Simulation summary

[DD-PBE0 on HSE06 geometries] diamond cubic Si (Fd-3m), Sc on Si's site, charge 0, spin 1/2, about Cs symmetry, nucleus: Si with 4 Si at 2.35 to 2.36 Å, 5.56 Å from the atom with the most spin, mean of 3 alike (remark: sensitive to the k-mesh; the isotropic part lacks core polarization): isotropic hyperfine interaction with the ²⁹Si nucleus = -13.6 MHz, anisotropic HF interaction constant b for ²⁹Si (defined by A∥ = a + 2b) = -2.80 MHz